Calculated properties

orthorhombic Al4AgCoRu3 in Fmm2, +1.2% (001) biaxial strain by GGA-PBEsol (remark: doubtful: the average over energy may be far from the value at the Fermi level itself, and can even change the other way) → density of states within about 0.2 eV of the Fermi energy 0.778 states/eV per atom
Li2MgSnSe4 in I-4 by HSE → cell volume per atom 25.8 A^3/atom